First-principles data

compound  symmetry  case  method  result
Nb2Ir2GaBi intermetallic  Fdd2, orthorhombic  iron dopant on an iridium site, 1 in 8  HSE06  theoretical energy gap between occupied and unoccupied states 0.000 eV; net spin magnetization integrated over the cell 1 μ_B; largest atomic spin magnetic moment 2.259 μ_B
InAlS2  Ima2  Ge substituting for Al, 1 in 8  HSE06  theoretical energy gap between occupied and unoccupied states 0.572 eV; net spin magnetization integrated over the cell 1 μ_B; largest atomic spin magnetic moment 0.174 μ_B
In7P6Sb  R3m, rhombohedral  -  vdW-DF  theoretical energy gap between occupied and unoccupied states 0.000 eV
BaTeSe2  C2/c, monoclinic  -  rev-vdW-DF2  theoretical energy gap between occupied and unoccupied states 0.028 eV
SrZnB2O5  C2, monoclinic  neutral boron vacancy, 27-atom cell  DD-RSH-CAM  theoretical energy gap between occupied and unoccupied states 5.598 eV; net spin magnetization integrated over the cell 1 μ_B; largest atomic spin magnetic moment 0.613 μ_B
UIrGa5 intermetallic  P4/mmm, tetragonal  silicon dopant on a gallium site (12-fold site), 1 in 20  HSE06  theoretical energy gap between occupied and unoccupied states 0.000 eV
Sr3VSi2O8  P-3m1, trigonal  neutral silicon vacancy, 42-atom cell  HSE06  theoretical energy gap between occupied and unoccupied states 0.290 eV; net spin magnetization integrated over the cell 5 μ_B; largest atomic spin magnetic moment 1.299 μ_B
ordered Sn0.25Ge0.625Si0.125  P3m1, trigonal  -  PBEsol  theoretical energy gap between occupied and unoccupied states 0.000 eV
Al13Ge2P10Sb5  C2  far pair  HSE06  theoretical energy gap between occupied and unoccupied states 0.608 eV
3R-LaCuO2  -  europium dopant on a lanthanum site, 25% Eu  HSE06  theoretical energy gap between occupied and unoccupied states 2.313 eV; net spin magnetization integrated over the cell 6 μ_B; largest atomic spin magnetic moment 5.994 μ_B
GaAl5P4As2  P3m1, trigonal  zinc dopant on an aluminum site (site 1 of 5), 20% Zn  TASK  theoretical energy gap between occupied and unoccupied states 0.000 eV
Sc2VO5  I-4  Sb substituting for V (4-fold site), 1 in 5  HSE06  theoretical energy gap between occupied and unoccupied states 0.408 eV; net spin magnetization integrated over the cell 5 μ_B; largest atomic spin magnetic moment 1.225 μ_B